crystal  system  method  remark  ionization energy [eV]
InGaSSe  sheet  HSE06@PBE  -  6.3
Sb2Se2Te  sheet, parallel bilayer, Se-on-Te stacking  HSE06@PBE  doubtful  4.5
BiSbSe3  sheet, two layers, turned 180°, Se over Se  hybrid DFT (HSE06)  doubtful  5.9
MoS2  sheet, two layers, turned 180°, S over Mo  PBE+D3(BJ)  -  5.4
ZrSeTe  sheet  DFT (PBE)  doubtful  5.4
BiSbTe3  sheet, bilayer, one layer rotated by 180°, Te directly above Te  DFT (r2SCAN)  doubtful  5.1
Sc2SeTe2  sheet, two monolayers stacked with a 180° twist, tellurium above selenium  PBE+D3(BJ)  doubtful  5.3
BiSbSTe2  sheet, bilayer, one layer rotated by 180°, Te directly above Te  DFT (LDA)  doubtful  6.2
GaSe  sheet, bilayer, one layer rotated by 180°, Se directly above Se  HSE06@PBE  -  6.0
SnSe2  sheet, bilayer, one layer rotated by 180°, Se directly above Se  PBE+D3(BJ)  -  5.9
MoSe2  sheet, bilayer, parallel stacking, Se over Se  DFT (r2SCAN)  -  5.5
MoSeTe  sheet, two layers, turned 180°, Te over Se  HSE06@PBE  doubtful  5.6
GeSb2Te4  sheet, bilayer, 180° twist, Te above subsurface Te  DFT (r2SCAN)  doubtful  4.2
BiSbSeTe2  sheet, parallel bilayer, Te-on-Se stacking  r2SCAN+rVV10  doubtful  5.0
Bi2SeTe2  sheet, parallel bilayer, Te-on-Se stacking  PBE+D3(BJ)  -  5.1
Bi2SSe2  sheet, two monolayers stacked with a 180° twist, selenium above bismuth  PBE+D3(BJ)  -  5.6
GaS  sheet, two layers, turned 180°, S over a hollow  PBE+D3  -  5.9
PtSSe  sheet, bilayer, one layer rotated by 180°, Se directly above Se  PBE+D3(BJ)  doubtful  5.9
SnZnSe2  sheet, bilayer, parallel stacking, Se above a hollow site  HSE03  doubtful  6.6
Bi2S3  sheet, parallel-stacked bilayer with S directly above non-interfacial S  PBE+D3(BJ)  -  6.1
InSbSeTe2  sheet, two monolayers stacked with a 180° twist, tellurium above selenium  PBE+D3(BJ)  doubtful  5.3
WS2  sheet, bilayer, parallel stacking, S over S  r2SCAN+rVV10  -  5.7
NiSO  sheet  DFT (LDA)  doubtful  5.8
InSe  sheet, bilayer, one layer rotated by 180°, Se directly above Se  DFT (r2SCAN)  -  6.0